Simulation summary

- ThTe2I2 (C2/m), at 300 K: r2SCAN+rVV10 lattice thermal conductivity 0.82 W/(m K), isotopically pure lattice thermal conductivity 0.83 W/(m K), lattice thermal conductivity in 100 nm grains 0.59 W/(m K), lattice thermal diffusivity 0.81 mm²/s, isochoric heat capacity 1.01 MJ/(m³ K), heat capacity weighted anharmonic linewidth percent of frequency 2.2
- dibarium silicide (Pnma, #62), T = 600 K: r2SCAN meta-GGA lattice thermal conductivity 0.56 W/(m K), isotopically pure lattice thermal conductivity 0.57 W/(m K), lattice thermal conductivity in 100 nm grains 0.50 W/(m K), lattice thermal diffusivity 0.53 mm²/s, isochoric heat capacity 1.07 MJ/(m³ K), heat capacity weighted anharmonic linewidth percent of frequency 5.9
- CaSnO3 (R-3), at 600 K: r2SCAN meta-GGA lattice thermal conductivity (a) 6.6 W/(m K), lattice thermal conductivity (b) 6.6 W/(m K), lattice thermal conductivity (c) 4.6 W/(m K)
- bismuth oxide Bi4O7 (P-1, #2), T = 300 K: r2SCAN meta-GGA lattice thermal conductivity (a) 0.99 W/(m K), lattice thermal conductivity (b) 0.89 W/(m K), lattice thermal conductivity (c) 1.4 W/(m K)